At the PBEsol level, a neutral Ga vacancy (next to 2 As and 2 Sb) in Ga4PAs2Sb [Amm2] (32-atom cell, from the pure elements) shows an E_f of 1.6 eV.